[r2SCAN ΔSCF on r2SCAN+rVV10 geometries] surface-hydroxylated m-HfO2(001) (7.6 OH_br/nm²), F atom (bonded to Si; F-Si 1.59 Å; one of 2 alike) of intact adsorbed SiF4, coverage 0.95 per nm² (remark: not checked against measurements): F 1s XPS chemical shift referenced to the F atom bonded to Si in the free SiF4 molecule = -3.31 eV, initial-state component of the F 1s binding energy shift with respect to F bound to Si in gaseous SiF4 = -1.84 eV, electronic relaxation part of the fluorine 1s XPS shift, referenced to F attached to Si in SiF4 vapour = -1.47 eV